Calculated properties

r2SCAN+rVV10 run on bare (0001) β-Si3N4, surface N atom (bonded to 2 Si, and to Si of the adsorbate; 0.2 Å below the adsorbate-free surface's top heavy atom) beside intact adsorbed SiH2(NEt2)2, coverage 0.67 per nm² (remark: the surface is metastable, as it has a lower form; partly dissociated, with a bond stretched by over 18%; at best metastable, as a reacted form is lower) finished: minimum bond distance r_min(N–Si) = 1.73 Å, longest N–Si bond length = 1.77 Å, length of the N-Si bond to the adsorbed species = 1.76 Å
r2SCAN+rVV10 run on uncovered (100) face of copper, N atom (in H8NSi3; bonded to 3 Si, and to Cu of the surface) of reacted trisilylamine (split into H8NSi3 (on Cu) and H (on Cu)), coverage 0.99 per nm² (remark: other products may be lower) finished: minimum bond distance r_min(N–Si) = 1.74 Å, longest N–Si bond length = 1.84 Å, adsorbate–surface N–Cu bond length = 2.24 Å, Δz above the uppermost heavy atom of the adsorbate-free surface = 2.3 Å